Compound, System, Functional, Remark, Hirshfeld charge on each B atom [e], Hirshfeld charge on each H atom [e], Hirshfeld spin population on each B atom, Hirshfeld spin population on each H atom
gaseous B2H6⁻, "doublet, rearranged, anion of: diborane", ωB97X-D3(BJ), the ion is at best metastable, -0.13, -0.12, 0.39, 0.04